{"compound": "orthorhombic MnPt3O6", "space_group": "#65", "method": "r2SCAN+U", "Neel temperature [K]": 26, "mean-field ordering temperature [K]": 47, "paramagnetic Curie temperature θ_p [K]": -55, "width of the magnon spectrum [meV]": 4.9, "largest spin-wave velocity [km/s]": 2.0, "lowest magnon velocity [km/s]": 1.3}